Computed values

monoclinic Sr6RhAg2 intermetallic in P21/c
functional: r2SCAN meta-GGA
states at the Fermi level per eV per atom of its element (Sr 4d): 0.55
states at the Fermi level per eV per atom of its element (Rh 4d): 0.12
states at the Fermi level per eV per atom of its element (Ag 4d): 0.016